With r2SCAN+rVV10, we obtain for amorphous Si0.74Te0.26Ox (remark: a learned potential made the glass) a density of 3.269 g/cm³, a Young's modulus of 59.943 GPa, a mean coordination of the cations of 4.020, a mean bond length of 1.707 Å and a formation energy of -2.469 eV/atom. Calculations on amorphous Se0.42As0.4Ge0.18 with r2SCAN+rVV10 (remark: a learned potential made the glass) yield a harmonic heat capacity (500 K) of 0.321 J/(g K) and a harmonic heat capacity (600 K) of 0.323 J/(g K). Calculations on amorphous silicon-carbon-hydrogen (32 at.% Si, 28 at.% C and 40 at.% H, ρ = 1.766 g/cm³) with DFT (r2SCAN) (remark: a learned potential made the glass) yield a static dielectric constant of 5.541. With r2SCAN+rVV10, we obtain for amorphous carbon-hydrogen (81 at.% C and 19 at.% H, ρ = 3.125 g/cm³) (remark: a learned potential made the glass; the glass is under strong stress) a harmonic heat capacity (500 K) of 1.26 J/(g K) and a harmonic heat capacity (600 K) of 1.49 J/(g K). With r2SCAN+rVV10, we obtain for amorphous Ge0.81W0.14Ga0.05O2.12 (remark: a learned potential made the glass) a density of 4.156 g/cm³, a Young's modulus of 44.211 GPa, a mean coordination of the cations of 4.269, a mean bond length of 1.779 Å and a formation energy of -1.796 eV/atom. Calculations on amorphous Ti51Al31Zr18 oxide with r2SCAN+rVV10 (remark: a learned potential made the glass; this method failed its lab check; its conductivities tend to be low) yield a Allen-Feldman thermal conductivity at 300 K of 1.21 W/(m K) and a thermal diffusivity at 300 K of 0.462 mm²/s. With DFT (r2SCAN), we obtain for amorphous Fe48Co22Ni19P11 (remark: a learned potential made the glass) a harmonic heat capacity (500 K) of 0.443 J/(g K) and a harmonic heat capacity (600 K) of 0.448 J/(g K). Calculations on amorphous Se0.31As0.26Ge0.26Ga0.17 with r2SCAN+rVV10 (remark: a learned potential made the glass; this method failed its lab check; its conductivities tend to be low) yield a Allen-Feldman thermal conductivity at 300 K of 0.231 W/(m K) and a thermal diffusivity at 300 K of 0.149 mm²/s.